Calculated properties

Task: estimate the DFT (r2SCAN) result for CoTe [I4/m].
Answer: C33 211.1 GPa, C44 65.44 GPa, Poisson's ratio (Hill) 0.321, polycrystalline longitudinal sound velocity 4.318 km s⁻¹, vt (polycrystal) 2.217 km s⁻¹ and Debye temperature from elastic wave velocities 276.2 K

Task: estimate the DFT (PBEsol) result for Hf4Si2CO [P-3m1].
Answer: C33 261.8 GPa, C44 122.5 GPa, Poisson's ratio (Hill) 0.303, polycrystalline longitudinal sound velocity 4.992 km s⁻¹, vt (polycrystal) 2.654 km s⁻¹ and Debye temperature from elastic wave velocities 360.0 K

Q: What does DFT (r2SCAN) give for BaAgTeF [P4/nmm] (lattice fixed to that of EuAgTeF)?
A: The C33 is 79.97 GPa, the C44 is 37.50 GPa, the Poisson's ratio (Hill) is 0.343, the polycrystalline longitudinal sound velocity is 4.031 km s⁻¹, the vt (polycrystal) is 1.972 km s⁻¹ and the Debye temperature from elastic wave velocities is 234.7 K.

Task: estimate the DFT (PBEsol) result for RbGaHf2O6 [P4/mmm].
Answer: C33 392.6 GPa, C44 49.74 GPa, Poisson's ratio (Hill) 0.274, polycrystalline longitudinal sound velocity 6.129 km s⁻¹, vt (polycrystal) 3.418 km s⁻¹ and Debye temperature from elastic wave velocities 466.3 K

Q: What does hybrid DFT (HSE06) give for Sc4CoPd2Zn [R-3m]?
A: The C33 is 158.3 GPa, the C44 is 54.88 GPa, the Poisson's ratio (Hill) is 0.301, the polycrystalline longitudinal sound velocity is 5.280 km s⁻¹, the vt (polycrystal) is 2.817 km s⁻¹ and the Debye temperature from elastic wave velocities is 361.0 K.

Task: estimate the hybrid DFT (HSE06) result for ruthenium nickel palladium silicide (Ru2NiPdSi2) [P4/mmm].
Answer: C33 329.3 GPa, C44 85.03 GPa, Poisson's ratio (Hill) 0.325, polycrystalline longitudinal sound velocity 5.902 km s⁻¹, vt (polycrystal) 3.008 km s⁻¹ and Debye temperature from elastic wave velocities 430.6 K

Q: What does DFT (r2SCAN) give for the W-Ta-Ag compound WTa5Ag2 [P-4m2]?
A: The C33 is 389.9 GPa, the C44 is 21.88 GPa, the Poisson's ratio (Hill) is 0.384, the polycrystalline longitudinal sound velocity is 4.185 km s⁻¹, the vt (polycrystal) is 1.815 km s⁻¹ and the Debye temperature from elastic wave velocities is 235.5 K.

Task: estimate the hybrid DFT (HSE06) result for vanadyl phosphate [P4/nmm] (initially P4/n) (remark: doubtful: it relaxed to a cell whose proportions differ from the given one's by over 8%).
Answer: C33 9.77 GPa, C44 6.50 GPa, total-energy difference E − E_P4/nmm -0.02 meV atom⁻¹, Poisson's ratio (Hill) 0.249, polycrystalline longitudinal sound velocity 5.267 km s⁻¹ and vt (polycrystal) 3.043 km s⁻¹